Calculated properties

DFT-LDA gives Pt8Te (I4/mmm, No. 139) a DOS near E_F (about ±0.4 eV) of 0.948 states/eV per atom.
HSE gives a neutral Mg-on-La antisite in MgLa2YO (P4/mmm) (30-atom cell) a DOS near E_F (about ±0.4 eV) of 0.663 states/eV per atom.
AM05 gives Pb substituting for Sb in Hf6InSb (Pm-3) (1 in 4) a DOS near E_F (about ±0.4 eV) of 1.069 states/eV per atom.
GGA-PBEsol predicts that the O_i^{×} defect in Mg6CrMnO8 (P4/mmm, No. 123) (periodic cell with 32 atoms) has a DOS near E_F (about ±0.4 eV) of 0.091 states/eV per atom, a spin polarisation near the Fermi level of 39.42 %, a total magnetic moment per cell of 16 Bohr magnetons and a largest local spin magnetic moment μ_spin of 3.955 Bohr magnetons.
TM gives Zn substituting for Al (site 2 of 5) in RuPtNi3Al5 (P4mm) (1 in 20) a DOS near E_F (about ±0.4 eV) of 0.424 states/eV per atom.
HSE03 predicts that the V_Ta^{×} defect (next to 3 Al, 12 Cr and 1 Ta) in HfTa2Cr8Al (P3m1, No. 156) (periodic cell with 36 atoms) has a DOS near E_F (about ±0.4 eV) of 0.681 states/eV per atom.
SG4 predicts that a neutral C vacancy (site 1 of 2) in Zr5C4N (C2/m) (30-atom cell) has a DOS near E_F (about ±0.4 eV) of 0.236 states/eV per atom.
DFT-LDA predicts that Mo2GaC (R3m, No. 160) has a DOS near E_F (about ±0.4 eV) of 0.564 states/eV per atom.
rev-vdW-DF2 gives Ta2Mo3S5Se5 (Cm) a DOS near E_F (about ±0.4 eV) of 0.400 states/eV per atom.
GGA-PBEsol gives the V_Si^{×} defect (site 2 of 11) in Ge4Si11C (Cm, No. 8) (periodic cell with 32 atoms) a DOS near E_F (about ±0.4 eV) of 0.165 states/eV per atom.
r2SCAN+SOC predicts that the Sn_Mo defect in A15 Mo3Ge (Pm-3n, No. 223) (1 in every 24 substituted) has a DOS near E_F (about ±0.4 eV) of 0.515 states/eV per atom.
r²SCAN gives the Ta_Fe^{×} defect in TaFeAs (Pnma, No. 62) (periodic cell with 24 atoms) a DOS near E_F (about ±0.4 eV) of 0.549 states/eV per atom.
r²SCAN predicts that the Al_Co^{×} defect in CoAl3 (Cmcm, No. 63) (periodic cell with 24 atoms) has a DOS near E_F (about ±0.4 eV) of 0.320 states/eV per atom.
DFT-LDA gives the Al_i^{×} defect in In2AlSb3 (Pmmn, No. 59) (periodic cell with 24 atoms) a DOS near E_F (about ±0.4 eV) of 0.377 states/eV per atom.
mBEEF predicts that LaPt4Al3 (C2/m, No. 12) has a DOS near E_F (about ±0.4 eV) of 0.285 states/eV per atom.
r²SCAN gives the Ge_As defect (next to 4 Y and 2 Zr) in Y3ZrAs4 (Cmmm, No. 65) (1 in every 16 substituted) a DOS near E_F (about ±0.4 eV) of 0.215 states/eV per atom.
HSE gives La5Ru2Zn (Fmmm, No. 69) a DOS near E_F (about ±0.4 eV) of 0.789 states/eV per atom.
HSE gives gamma-Nb4N3 (I4/mmm, No. 139) a DOS near E_F (about ±0.4 eV) of 0.303 states/eV per atom.
GGA-PBEsol gives the v_V^{×} defect in SbVO4 (I4_1md, No. 109) (periodic cell with 24 atoms) a DOS near E_F (about ±0.4 eV) of 0.181 states/eV per atom, a spin polarisation near the Fermi level of 65.29 %, a total magnetic moment per cell of 2.933 Bohr magnetons and a largest local spin magnetic moment μ_spin of 0.940 Bohr magnetons.
DFT-LDA gives Rh7In (Fm-3m, No. 225) a DOS near E_F (about ±0.4 eV) of 1.122 states/eV per atom.
HSE12s predicts that Sc2Zn2Sn (P4/mbm) has a DOS near E_F (about ±0.4 eV) of 0.361 states/eV per atom.
GGA-PBEsol predicts that the Au_P^{×} defect in SrAuP (Pmmm, No. 47) (periodic cell with 24 atoms) has a DOS near E_F (about ±0.4 eV) of 0.287 states/eV per atom.
GGA-PBEsol predicts that the P_N defect (site 5 of 6) in TaMo7N8 (Cm, No. 8) (1 in every 16 substituted) has a DOS near E_F (about ±0.4 eV) of 0.445 states/eV per atom.
r2SCAN+rVV10 predicts that Ca4Pd3Zn (Pmm2, No. 25) has a DOS near E_F (about ±0.4 eV) of 0.429 states/eV per atom.
GGA-PBEsol predicts that LaYBi (I4/mmm) has a DOS near E_F (about ±0.4 eV) of 0.980 states/eV per atom.
r²SCAN gives Fe12Co3Ni (Pm-3m, No. 221) a DOS near E_F (about ±0.4 eV) of 0.443 states/eV per atom, a spin polarisation near the Fermi level of -39.13 %, a Hill shear modulus of 97.68 GPa, an aggregate Young's modulus Y (VRH) of 249.7 GPa, a largest local spin magnetic moment μ_spin of 2.917 Bohr magnetons and a μ_orb of the most magnetic element of 0.051 Bohr magnetons.
GGA-PBEsol gives V6MoAl (Pm-3) a DOS near E_F (about ±0.4 eV) of 1.047 states/eV per atom.
r²SCAN gives the Mg_Ag defect (site 2 of 3) in Ag5Cu3 (R-3m, No. 166) (1 in every 20 substituted) a DOS near E_F (about ±0.4 eV) of 0.268 states/eV per atom.
HSE gives the Pd_Au defect (next to 3 Au) in Ba2Au3Ge (Pmm2, No. 25) (with 16.7% palladium) a DOS near E_F (about ±0.4 eV) of 0.400 states/eV per atom.
PBEsol+SOC gives the Cr_Al defect in aluminium diboride (P6/mmm, No. 191) (with 12.5% chromium) a DOS near E_F (about ±0.4 eV) of 0.191 states/eV per atom and a magnitude of the largest atomic orbital magnetic moment of 0.002 Bohr magnetons.
HSE predicts that PtNiCu2Al6 (Cm, No. 8) has a DOS near E_F (about ±0.4 eV) of 0.179 states/eV per atom.
r2SCAN+SOC gives the V_Sc^{×} defect in ScRu2Ga2 (P4/mbm, No. 127) (periodic cell with 30 atoms) a DOS near E_F (about ±0.4 eV) of 0.414 states/eV per atom.